First-principles data

With PBEsol, we obtain for the band of the wag of NH2 bonded to Si (mixed with the Si-N stretch of NH2 bonded to Si; the lower in wavenumber of 2 such; one mode per cell) at the reacting site after the step N-H* + MoO2Cl2 → N-MoO2Cl* + HCl on Si(100)-2×1 saturated with one NH2 and one H per dimer (NH2 groups aligned on one side of the row) (lateral cell size 1.2 nm²) (remark: not checked against measurements; the product may have lower forms; rough, from few k-points) an infrared band strength per cell, summed over the two in-plane axes of 66 km/mol.
Calculations on the band of the O-H stretch of hydrogen-bonded OH bonded to Si (one mode per cell) at the reacting site before the step O-H* + O-HfCl3* → (O)2HfCl2* + HCl (earlier: HfCl4 binds at O-H and loses Cl as HCl) on a-SiO2 with 4.1 surface OH sites per nm² (lateral cell size 1.5 nm²) with PBEsol (remark: not checked against measurements; one small patch, and a learned potential made the glass; rough, from few k-points) yield an infrared band strength per cell, summed over the two in-plane axes of 1400 km/mol.
Calculations on the band of the bend of OH bonded to two Hf (mixed with the Hf-O stretch of OH bonded to two Hf; the 5th highest in wavenumber of 5 such; one mode per cell) at the reacting site after the step (O)2HfCl2* + H2O → (O)2HfCl(OH)* + HCl (earlier: HfCl4 binds at O-H and loses Cl as HCl, then the grafted group loses Cl as HCl to another O-H) on hydroxylated monoclinic HfO2(-111), with 2.3 terminal OH and 2.3 bridging OH per nm² (1.3 nm² cell) with r2SCAN+rVV10 (remark: not checked against measurements; the product may have lower forms) yield an IR intensity per cell with the field normal to the surface of 76 km/mol.
With PBEsol, we obtain for the band of the antisymmetric deformation of SiH3 bonded to N (2 modes per cell) at the reacting site after the step N-H* + SiH3(NiPr2) → N-SiH3* + HNiPr2 on β-Si3N4(0001) with 6.0 NH2/nm² and 6.0 NH/nm² (lateral cell size 1.5 nm²) (remark: not checked against measurements; the product may have lower forms; rough, from few k-points) an infrared band strength per cell, summed over the two in-plane axes of 85 km/mol.